First-principles data

tetragonal Cu2MnHfS4 (copper manganese hafnium sulfide) [I-42m, #121]
functional: r²SCAN and PBEsol+U
longitudinal piezoelectric e constant maximised over direction: 0.13 C/m²
highest longitudinal piezoelectric charge constant d: 2.8 pC/N
maximum shear piezoelectric charge constant: 4.9 pC/N
magnitude of the piezoelectric charge constant under hydrostatic pressure: 0.0 pC/N
effective g33 along the optimum direction: 29.4 mV m/N
max. thickness-mode k²: 0.2 %

rhombohedral ZnIn2GeO6 [R3, #146]
functional: r2SCAN
longitudinal piezoelectric e constant maximised over direction: 2.79 C/m²
highest longitudinal piezoelectric charge constant d: 12.4 pC/N
maximum shear piezoelectric charge constant: 15.1 pC/N
magnitude of the piezoelectric charge constant under hydrostatic pressure: 15.9 pC/N
effective g33 along the optimum direction: 66.3 mV m/N
max. thickness-mode k²: 17.4 %

Li2EuSiO4 [P3121]
functional: PBEsol+U
longitudinal piezoelectric e constant maximised over direction: 0.17 C/m²
highest longitudinal piezoelectric charge constant d: 1.6 pC/N
maximum shear piezoelectric charge constant: 3.3 pC/N
magnitude of the piezoelectric charge constant under hydrostatic pressure: 0.0 pC/N
effective g33 along the optimum direction: 19.7 mV m/N
max. thickness-mode k²: 0.2 %

monoclinic Ca5(BO3)3F [Cm, #8]
functional: r2SCAN
longitudinal piezoelectric e constant maximised over direction: 0.69 C/m²
highest longitudinal piezoelectric charge constant d: 6.2 pC/N
maximum shear piezoelectric charge constant: 10.9 pC/N
magnitude of the piezoelectric charge constant under hydrostatic pressure: 3.3 pC/N
effective g33 along the optimum direction: 62.5 mV m/N
max. thickness-mode k²: 3.2 %